Relaxed structures from a DFT study of Ga on Hf's site near the interface of amorphous HfO2 on amorphous InGaZnO4

They can include metastable forms and reference structures, such as a clean host or a free molecule. Learned potentials proposed many of the starting structures, and made any amorphous part.

A periodic cell (Ga41Hf79In40O320Zn40, charge -1), relaxed in HSE06:
520
Lattice="11 11 0 -11 11 0 0 0 26.3517" pbc="T T T"
O -3.09 12.027 0.042
O 7.966 11.984 0.018
O -4.99 8.421 0.09
O 6.066 8.421 0.113
In -9.476 9.503 0.051
In 1.735 9.296 0.234
O 4.366 5.698 0.392
O 4.326 16.777 0.431
O -5.753 11.095 0.487
O 5.146 11.135 0.496
O 3.455 8.274 0.648
O -7.701 8.383 0.614
O -0.702 5.442 0.706
Ga 0.859 15.292 0.704
Ga 0.809 4.222 0.758
In -1.43 13.088 0.899
O -0.584 16.578 0.912
Zn -5.833 13.036 1.035
Zn 5.249 13.045 0.997
In -1.942 2.458 1.05
O 0.197 7.897 1.129
O 0.189 18.965 1.137
O -3.335 9.753 1.508
Zn 6.965 7.431 1.556
Zn -4.06 7.518 1.574
O 7.65 9.802 1.574
O -3.823 16.373 1.649
O -3.817 5.445 1.661
In -6.269 9.579 1.768
In 4.884 9.567 1.787
In -1.306 20.413 1.81
O 1.822 5.422 1.931
In -1.292 9.548 1.863
O -10.283 10.32 1.895
O 0.769 10.264 1.851
In 1.929 12.028 1.865
Zn -3.772 11.569 2.018
In -9.122 12.064 2.024
O 0.757 13.79 1.971
O 1.845 16.327 1.977
In 3.651 6.591 2.139
O 6.82 13.508 2.138
O 0.933 2.957 2.188
Ga -1.99 5.578 2.163
Zn 7.276 11.574 2.172
O 3.685 13.166 2.228
Ga -2.011 16.465 2.217
In 3.573 17.661 2.15
O -2.23 7.459 2.276
O -7.329 13.155 2.305
O -4.381 13.412 2.362
Ga 0.623 17.724 2.438
O -2.264 18.386 2.353
Ga 0.73 6.819 2.523
O -1.746 11.833 2.645
O -1.761 14.63 2.634
O -1.759 3.8 2.727
O -5.701 7.774 2.746
O 5.352 7.741 2.758
O 3.243 10.455 2.803
O 9.17 12.059 2.8
Zn 2.879 3.792 2.933
O -7.812 10.446 2.896
Zn 2.994 14.816 2.881
Zn -4.85 15.198 2.88
Zn 6.251 15.197 2.917
O 2.06 7.87 3.13
O 1.952 18.772 3.144
O -5.15 10.835 3.382
O 4.484 4.913 3.457
Ga -9.385 9.573 3.534
O 5.864 10.896 3.454
O 4.561 15.893 3.485
O -0.512 6.002 3.613
Ga 1.69 9.649 3.575
O -0.544 16.889 3.638
Zn 4.207 11.927 3.735
Zn -6.74 11.918 3.76
Zn -2.883 13.427 3.811
In 0.12 14.819 3.772
In 0.103 3.94 3.881
O -0.735 9.284 3.924
O -0.763 20.267 3.905
Zn 8.299 13.47 4.029
O -9.821 11.632 4.14
O 1.238 11.581 4.093
O -3.353 5.98 4.526
In -1.915 7.603 4.508
O -3.367 16.953 4.539
In -1.917 18.563 4.516
In 10.169 11.304 4.583
In -0.804 11.36 4.58
O 2.01 14.99 4.566
O 1.986 4.095 4.665
In -5.242 7.142 4.687
In 5.781 7.146 4.714
Ga -4.169 10.357 4.826
Ga 6.829 10.356 4.902
O 3.697 6.856 4.991
O -3.758 8.617 4.963
O 7.246 8.617 5.005
O 6.783 14.253 5.01
O 3.667 17.824 4.958
O -4.23 14.238 5.051
O -0.865 2.722 5.229
O -2.826 11.643 5.225
O -0.758 13.609 5.186
O 8.188 11.605 5.332
O -8.992 9.408 5.411
O 2.083 9.443 5.44
O -7.276 12.682 5.443
O 3.738 12.69 5.429
In 3.632 15.824 5.539
In 3.646 4.861 5.578
Ga -3.755 4.809 5.886
Ga -3.755 15.783 5.9
In -9.008 11.594 6.094
In 2.01 11.606 6.101
Zn -5.579 13.143 6.083
Zn 5.438 13.129 6.08
Ga 2.977 19.017 6.12
Ga 3.008 8.036 6.163
O -5.372 5.599 6.303
O -5.026 11.067 6.317
O -5.368 16.592 6.326
O 5.963 11.069 6.378
O -1.105 7.491 6.456
O -0.046 10.728 6.49
O -1.108 18.481 6.46
O -0.067 21.725 6.509
O -6.283 8.474 6.722
O 4.734 8.477 6.789
Zn 0.366 8.783 6.756
Zn 0.361 19.776 6.753
Ga -0.365 14.032 6.933
Ga -0.396 3.052 6.981
Ga 7.728 11.947 7.148
Ga -3.269 11.955 7.069
O -2.682 4.881 7.389
O 1.794 7.43 7.383
O 0.059 15.745 7.427
O -2.682 15.875 7.402
O 1.796 18.421 7.379
O 0.049 4.763 7.465
Ga -6.142 10.142 7.46
Ga 4.855 10.143 7.525
O 0.973 1.912 7.606
O 3.281 4.513 7.592
Ga -1.262 6.094 7.591
O 0.992 12.903 7.607
O 3.281 15.5 7.559
Ga -1.25 17.072 7.583
Zn -5.462 6.97 7.707
Zn 5.555 6.956 7.735
O -7.888 10.694 7.696
O 3.116 10.718 7.73
O -4.528 13.221 7.713
O 6.469 13.243 7.716
O -1.82 2.156 7.807
O -1.812 13.153 7.752
Zn 1.73 5.612 8.099
O -2.556 10.581 8.068
O 8.446 10.584 8.146
Zn 1.733 16.602 8.076
In -0.622 11.374 8.427
In 10.392 11.372 8.452
O -3.832 7.285 8.684
O 7.18 7.271 8.713
O 0.574 9.534 8.841
O 0.579 20.521 8.844
In -3.215 3.466 8.935
In -3.202 14.438 8.927
O -5.27 10.404 9.027
O 5.739 10.414 9.084
Zn 2.027 2.261 9.15
Zn 2.026 13.252 9.161
Ga 4.19 15.537 9.246
O 4.495 17.436 9.245
Ga 4.196 4.534 9.268
O 4.505 6.434 9.274
O -0.782 6.676 9.333
In -3.466 9.195 9.263
In 7.546 9.173 9.303
Ga -8.642 9.988 9.256
Ga 2.349 9.991 9.275
O -0.769 17.653 9.326
Zn -5.502 12.378 9.448
Zn 5.493 12.398 9.47
O -7.07 13.679 9.549
O 3.928 13.686 9.549
O -7.386 8.901 10.015
O 3.62 8.905 10.016
O -4.901 15.472 9.999
O 6.093 15.484 9.991
O 2.387 5.403 10.115
Ga -0.126 8.33 10.07
O 2.388 16.391 10.097
Ga -0.114 19.308 10.065
O -8.86 11.467 10.27
O 2.146 11.467 10.293
O -3.832 12.95 10.291
O 7.169 12.966 10.299
O -0.919 11.906 10.387
O 10.086 11.904 10.412
In -4.692 6.599 10.539
Ga 3.149 7.137 10.55
Ga 3.143 18.128 10.534
O -1.999 3.965 10.605
In 6.314 6.585 10.563
O -1.75 9.024 10.597
O -1.999 14.954 10.604
O -1.73 19.995 10.616
Ga -1.393 5.691 10.787
Ga -1.393 16.681 10.783
O 1.349 2.755 10.935
O 1.348 13.755 10.939
O 1.376 7.907 11.06
O -4.538 8.768 11.074
O 6.465 8.763 11.103
Ga -6.103 9.83 11.109
Ga 4.907 9.848 11.105
O 1.379 18.887 11.066
O -5.983 11.657 11.292
O 5.027 11.677 11.319
In -2.672 11.676 11.376
In 8.321 11.679 11.38
Ga 1.696 4.406 11.627
O -2.846 6.434 11.608
Zn -10.354 11.617 11.56
Zn 0.635 11.626 11.552
In -7.626 12.844 11.562
In 3.373 12.851 11.573
Ga 1.692 15.409 11.624
O -2.838 17.424 11.62
Zn -4.231 14.355 11.697
Zn 6.762 14.354 11.706
O -0.009 5.211 11.893
O -6.471 6.728 11.853
O 4.533 6.733 11.877
O -0.01 16.212 11.896
O 3.482 3.916 12.141
O 3.474 14.922 12.149
In -1.137 3.241 12.462
In -2.425 8.456 12.538
O 0.272 9.954 12.549
In -1.141 14.247 12.474
In -2.414 19.447 12.556
O 0.297 20.958 12.569
O -6.764 9.416 12.797
O 4.234 9.422 12.787
Ga 4.447 5.223 12.891
Ga 1.046 8.336 12.947
O -3.063 13.178 12.89
O 7.937 13.177 12.898
Ga 4.446 16.232 12.886
O -2.957 10.508 13.004
O 8.075 10.508 13.015
Ga 1.051 19.329 12.953
O -4.832 15.529 13.141
O 6.164 15.529 13.139
O -0.218 1.576 13.194
O -0.215 12.576 13.185
O -0.619 7.49 13.33
O -8.363 12.036 13.316
O 2.639 12.029 13.32
O 2.005 6.714 13.433
O 2.009 17.713 13.444
O -0.612 18.492 13.351
Zn -5.462 8.295 13.527
Zn 5.527 8.273 13.496
O 1.166 3.925 13.581
O 1.166 14.927 13.585
Zn -3.258 5.795 13.691
Zn -3.255 16.796 13.707
O -3.768 7.639 13.831
O 7.228 7.638 13.837
O -1.609 4.613 13.969
Zn -0.688 10.734 13.961
Zn 10.307 10.734 13.966
O -1.607 15.62 13.979
Hf 0.224 5.737 14.105
Zn -7.735 10.34 14.145
Zn 3.278 10.34 14.148
Hf 0.231 16.737 14.123
Hf 1.434 2.137 14.471
Hf 1.444 13.139 14.468
Hf -3.576 11.973 14.625
Hf 7.438 11.978 14.635
O 4.251 5.529 14.714
O 1.847 8.873 14.726
O 4.258 16.538 14.71
O 1.848 19.871 14.738
O -5.346 13.268 15.081
O 5.67 13.27 15.095
Hf 2.984 7.163 15.257
O -6.279 8.228 15.345
O 4.718 8.221 15.328
Hf 2.988 18.164 15.265
O -2.022 10.895 15.365
O 8.986 10.903 15.385
Hf -5.338 15.246 15.402
Hf 5.657 15.249 15.409
O -10.322 11.333 15.518
O 0.681 11.328 15.499
O -3.654 5.187 15.63
O -3.655 16.19 15.643
O -4.898 10.841 15.728
O 6.109 10.841 15.73
O -2.557 13.362 15.705
O 8.453 13.365 15.722
O 1.637 5.689 15.795
O -8.124 13.642 15.848
O 2.896 13.632 15.844
O 1.653 16.685 15.812
O 0.106 2.808 15.941
O -0.81 6.026 15.882
O 0.106 13.794 15.924
O -0.791 17.019 15.902
O -7.644 10.763 16.044
O 3.362 10.758 16.051
Hf -1.823 4.286 16.171
Hf -1.809 15.279 16.18
Hf -6.483 12.283 16.536
Hf 4.552 12.265 16.548
Hf -0.985 1.166 16.586
Hf -0.991 12.165 16.558
Hf -9.68 9.745 16.724
Hf 1.323 9.757 16.714
Hf 5.859 9.039 16.78
Hf -5.147 9.057 16.797
O -3.481 8.044 16.942
O 7.529 8.046 16.938
O 2.398 7.878 17.126
O -0.198 8.287 17.092
O 2.406 18.871 17.132
O -0.185 19.265 17.134
O -5.608 15.288 17.335
O 5.411 15.311 17.346
Hf 0.573 6.433 17.403
Hf 0.606 17.414 17.439
Hf 1.755 3.371 17.484
Hf 1.786 14.361 17.482
O -0.103 15.338 17.635
O -0.141 4.363 17.656
O -0.495 10.62 17.794
O 10.501 10.609 17.814
O -2.706 4.627 17.938
O -5.902 7.424 17.92
O 5.104 7.429 17.914
O -2.688 15.628 17.927
Hf -1.948 8.762 18.135
O -5.161 12.478 18.051
O 5.899 12.489 18.054
Hf -4.266 6.133 18.174
Hf -4.247 17.112 18.163
Hf -1.943 19.754 18.154
O -1.682 1.955 18.314
O -8.71 10.282 18.336
O 2.277 10.288 18.345
O -1.657 12.973 18.281
O -7.543 13.304 18.265
O 3.51 13.285 18.256
O 2.084 5.189 18.523
O -5.881 9.928 18.531
O 5.12 9.948 18.508
O -3.038 10.406 18.536
O 2.114 16.152 18.537
O 7.975 10.396 18.562
O 1.008 2.01 18.656
O 1.066 12.998 18.664
Hf -7.454 8.515 19.032
Hf 3.558 8.537 19.013
O -2.885 7.217 19.225
Hf -5.785 14.22 19.161
Hf 5.266 14.223 19.172
O -2.875 18.185 19.207
Hf -1.214 3.75 19.271
O -0.42 6.265 19.268
Hf -1.155 14.751 19.283
O -0.411 17.131 19.297
Hf -1.322 11.397 19.634
O -5.168 5.32 19.709
O 1.672 7.846 19.694
Hf 9.725 11.401 19.672
Hf -8.474 11.845 19.703
Hf 2.599 11.859 19.68
O -5.17 16.302 19.694
O 1.675 18.767 19.685
Hf -4.694 11.26 19.759
Hf 6.358 11.259 19.751
O -1.015 9.064 19.951
O -1.016 19.972 19.976
O -4.174 13.506 20.189
O 6.885 13.557 20.212
Hf 1.377 5.866 20.327
O -6.459 12.277 20.377
O 4.603 12.282 20.369
Hf 1.384 16.765 20.368
O -2.382 4.781 20.504
O -10.416 11.119 20.539
O -2.392 15.742 20.465
O 4.256 7.602 20.646
O -7.989 9.929 20.615
O 3.035 9.954 20.613
O 0.544 11.197 20.611
O 0.353 4.177 20.681
O -6.721 7.61 20.665
O -1.277 13.178 20.729
O 0.42 15.025 20.706
O -1.241 2.211 20.761
O -6.824 14.839 20.792
O 4.198 14.821 20.788
Hf -1.744 6.653 20.895
O -2.891 11.161 20.909
O 8.144 11.164 20.927
Hf -1.733 17.627 20.892
Hf 0.785 9.167 21.054
Hf 0.805 20.113 21.066
O 6.027 9.901 21.432
O 2.307 12.997 21.383
O -8.751 13.07 21.369
O -5.002 9.921 21.451
Hf 4.659 5.728 21.593
Hf 4.651 16.724 21.583
O 0.142 7.053 21.73
Hf -3.461 14.568 21.75
O 0.159 17.977 21.738
Hf -3.437 3.602 21.812
Hf 0.404 13.21 21.847
Hf 0.392 2.47 21.905
O -3.043 7.794 21.894
O 2.569 16.9 21.942
O -3.026 18.794 21.872
O 2.527 5.935 21.957
Hf 4.205 9.232 22.248
O -4.515 5.231 22.296
Hf -6.834 9.233 22.269
Hf -6.883 13.341 22.312
Hf 4.16 13.324 22.323
O -4.51 16.213 22.279
Hf 7.928 9.741 22.387
Hf -3.095 9.759 22.376
O -0.855 20.546 22.549
O 2.087 8.695 22.591
O -0.906 9.552 22.556
O 2.104 19.635 22.585
O 4.089 11.225 22.841
O -2.074 16.512 22.772
O -2.101 5.498 22.881
O -6.964 11.246 22.852
O -4.841 13.441 22.897
O 6.204 13.424 22.902
O -5.922 7.421 23.113
O 5.07 7.381 23.075
O 4.122 4.287 23.214
O -2.27 13.827 23.21
O 4.158 15.256 23.201
O 0.498 1.01 23.309
O -2.248 2.883 23.304
Hf 1.534 6.968 23.427
O 0.632 11.771 23.436
O 0.41 14.323 23.511
Hf 1.496 17.904 23.476
O 0.401 3.528 23.617
Hf -3.786 6.726 23.585
Hf -3.711 17.688 23.555
Ga 10.373 10.646 23.993
O -2.479 11.103 23.988
O 8.528 11.102 23.972
O 7.259 8.73 24.091
O -3.735 8.769 24.105
O -7.807 13.108 24.257
O 3.268 13.09 24.295
Hf -1.339 15.38 24.33
Hf -1.299 4.431 24.409
Hf -0.588 10.403 24.363
O 0.064 6.066 24.543
O -7.064 9.321 24.514
O 3.978 9.267 24.491
Hf -3.639 12.936 24.525
O -4.872 11.291 24.566
O 6.155 11.27 24.592
Hf 7.375 12.903 24.552
O 0.113 16.832 24.556
O 2.947 6.354 24.686
O 2.98 17.273 24.652
O -5.145 5.867 24.901
O 0.625 8.635 24.896
Hf 4.158 11.231 24.88
Hf -6.848 11.278 24.889
O -5.069 16.881 24.889
O 0.743 19.256 24.891
Hf 1.209 1.884 25.024
Hf 1.203 13.042 24.974
Hf 3.888 4.343 25.173
O -2.518 6.382 25.234
Hf 3.97 15.366 25.154
O -2.426 17.239 25.153
Hf 4.605 7.42 25.279
Hf -6.494 7.453 25.321
O -2.832 14.562 25.544
O -10.801 11.046 25.568
O -2.78 3.593 25.671
Hf -0.847 7.279 25.848
Hf -3.727 10.005 25.788
Hf 7.396 9.963 25.788
O -5.561 14.082 25.775
O 5.534 14.119 25.755
Hf -0.772 18.216 25.824
O -1.687 9.239 25.888
O -0.186 11.769 25.905
O -0.296 14.294 25.927
O 2.148 3.677 25.971
O 2.242 14.661 25.997
O -1.787 20 25.999
O -0.293 2.894 26.109
O 2.389 11.354 26.117
Zn -4.243 4.799 26.246
Zn -4.244 15.722 26.221
O -8.486 11.585 26.261
